DFT results

- rutile magnesium difluoride, +1% biaxial strain in the (001) plane: PBEsol a 4.672 Å, length of lattice vector c 3.036 Å, density ρ 3.123 g cm⁻³, mean nearest-neighbour (NN) spacing 1.999 Å, minimum first-shell coordination distance d_min of F 1.999 Å, maximum first-shell bond length around fluorine 2.003 Å [experiment: unstrained MgF2 (rutile, P42/mnm): a = 4.64, c = 3.06 Å; unstrained MgF2 (sellaite, P42/mnm): density = 3.15 g/cm³ (specific gravity)]
- CaMgAsI (Pmm2): MACE-MPA-0 (machine-learned potential) average volume per atom 36.6 Å³/atom
- MnCo2 (P-3m1): MACE-MPA-0 (machine-learned potential) average volume per atom 10.9 Å³/atom
- cubic perovskite barium titanium oxide, -3% biaxial strain in the (110) plane: SevenNet-0 (machine-learned potential) total energy per atom referenced to zero strain 26.11 meV atom⁻¹, avg. in-plane stress (+ = tension) -11.14 GPa